Simulation summary

With DFT-PBE, we obtain for LiAgSn in P6₃/mmc, #194 (remark: doubtful) a density of states within about 0.2 eV of the Fermi level of 0.260 states/eV per atom.
Calculations on a sheet of WMoTe4 with DFT-PBE yield a density of states within about 0.2 eV of the Fermi level of 0.185 states/eV per atom.
Calculations on CoCuSi₄ in R3̄m, #166 (+1.5% biaxial strain in the (0001) plane) with BLYP yield a density of states within about 0.2 eV of the Fermi level of 0.321 states/eV per atom, an energy relative to the unstrained cell of 4.023 meV/atom and a mean in-plane stress, positive in tension of 2.796 GPa.
Calculations on Co₂Ag₃Cu in P2/m, #10 with DFT-r2SCAN yield a density of states within about 0.2 eV of the Fermi level of 0.685 states/eV per atom, a spin polarisation near the Fermi level of -61.00 % and a largest spin moment on one atom of 1.965 μB.
With DFT (LDA), we obtain for VTiCN in P4/mmm, #123 (+2.4% shear strain between [001] and [110]) a density of states within about 0.2 eV of the Fermi level of 0.513 states/eV per atom, a mean Fermi velocity of 5.017 10⁵ m/s, an energy relative to the unstrained cell of 3.360 meV/atom and a shear stress of 5.065 GPa.
Calculations on WReS₂Se₂ in R3m, #160 with DFT (LDA) yield a density of states within about 0.2 eV of the Fermi level of 0.539 states/eV per atom.
Calculations on MnVAs₂Br₂ in Pm, #6 with MS2 (remark: doubtful) yield a density of states within about 0.2 eV of the Fermi level of 0.301 states/eV per atom and a spin polarisation near the Fermi level of 57.21 %.
With DFT-PBE, we obtain for LaNi₃Pb₂ in P6/mmm, #191 (on the lattice of LaRu3Pb2) a density of states within about 0.2 eV of the Fermi level of 1.167 states/eV per atom and a largest spin moment on one atom of 0.000 μB.
Calculations on PtNi3Sn2Si2 in Pm with DFT-r2SCAN yield a density of states within about 0.2 eV of the Fermi level of 0.279 states/eV per atom.
With DFT-r2SCAN, we obtain for TiPtSi₄ in Amm2, #38 a density of states within about 0.2 eV of the Fermi level of 0.468 states/eV per atom.
With optB86b-vdW, we obtain for TcO₂ in I4₁/amd, #141 a density of states within about 0.2 eV of the Fermi level of 0.834 states/eV per atom and an energy relative to the P21/c structure of 326.8 meV/atom.
Calculations on Fe₂Pt in R32, #155 with optB86b-vdW yield a density of states within about 0.2 eV of the Fermi level of 1.068 states/eV per atom, a spin polarisation near the Fermi level of -52.18 % and a largest spin moment on one atom of 2.679 μB.
With MS2, we obtain for Ni2In-type Cu₂In a density of states within about 0.2 eV of the Fermi level of 0.178 states/eV per atom.
With DFT-PBEsol, we obtain for NbAg₂ in I4/mmm, #139 (at 9 GPa) a density of states within about 0.2 eV of the Fermi level of 0.639 states/eV per atom and a mean Fermi velocity of 6.018 10⁵ m/s.
Calculations on CoPdGe in P4/nmm, #129 with AM05 yield a density of states within about 0.2 eV of the Fermi level of 0.982 states/eV per atom, a spin polarisation near the Fermi level of -52.01 % and a largest spin moment on one atom of 0.443 μB.
With DFT (LDA), we obtain for Th₂Cu in I4/mcm, #140 a density of states within about 0.2 eV of the Fermi level of 1.158 states/eV per atom.
Calculations on ZrAlC₂ in P4/mmm, #123 with TPSS yield a density of states within about 0.2 eV of the Fermi level of 0.610 states/eV per atom and a mean Fermi velocity of 4.373 10⁵ m/s.
Calculations on HfTiSiGe in Pm (-2% biaxial strain in the (001) plane) with DFT-PBEsol yield a density of states within about 0.2 eV of the Fermi level of 0.347 states/eV per atom and a mean in-plane stress, positive in tension of -5.272 GPa.
With DFT-PBE, we obtain for rutile RuO₂ (+2.4% biaxial strain in the (001) plane) a density of states within about 0.2 eV of the Fermi level of 0.699 states/eV per atom.
Calculations on PbSrCrBiSe6 in F-43m (on the lattice of BaSrCrBiSe6) with DFT-PBE yield a density of states within about 0.2 eV of the Fermi level of 0.838 states/eV per atom, a spin polarisation near the Fermi level of 42.80 % and a largest spin moment on one atom of 2.621 μB.
With DFT-PBEsol, we obtain for an isolated sheet of TiReS₂Se₂ a density of states within about 0.2 eV of the Fermi level of 0.342 states/eV per atom.
With DFT-PBEsol, we obtain for alpha-WP₂ a density of states within about 0.2 eV of the Fermi level of 0.292 states/eV per atom.
Calculations on Ta2GaAl in Pmmm (-2.25% biaxial strain in the (001) plane) with DFT (LDA) yield a density of states within about 0.2 eV of the Fermi level of 0.402 states/eV per atom and a mean Fermi velocity of 5.664 10⁵ m/s.
With DFT-PBEsol, we obtain for Ge₉C in Cm, #8 a density of states within about 0.2 eV of the Fermi level of 0.067 states/eV per atom.